Simulation summary

We ran r2SCAN+U+rVV10 on RbCr₂Cl₅ (Cmmm, #65) and found that its net magnetization is 0.0 μB per atom.
We ran GGA-PBE on CaGa₄As₄ (P-3m1, #164) and found that its net magnetization is 0.0 μB per atom.
When RbZn₂PS (I4mm, #107) is calculated with r²SCAN, the net magnetization is 0.0 μB per atom.
When Li₂Ga₂O(BO₃)₂ (Ama2, #40) is calculated with r²SCAN, the net magnetization is 0.0 μB per atom.
We ran GGA-PBEsol on LaMgZn2 (Cmcm) and found that its net magnetization is 0.0 μB per atom.
We ran r²SCAN on BaMg₃ThN₄ (R-3m, #166) and found that its net magnetization is 0.0 μB per atom.
We ran r2SCAN+rVV10 on LiVI₃ (R-3, #148) and found that its net magnetization is 0.6 μB per atom.
When GaCrWO₆ (P4₂nm, #102) is calculated with r2SCAN+U, the net magnetization is 0.0 μB per atom.
We ran r²SCAN on Mn₂ReO₇ (R-3m, #166) and found that its net magnetization is 0.0 μB per atom.
When Sr₂AuP (R-3m, #166) is calculated with r²SCAN, the net magnetization is 0.0 μB per atom.
We ran r²SCAN on Rb₃ZrF₇ (Fmm2, #42) and found that its net magnetization is 0.0 μB per atom.
We ran r2SCAN+rVV10 on Tl2PdCl4F2 (I4/mmm) and found that its net magnetization is 0.0 μB per atom.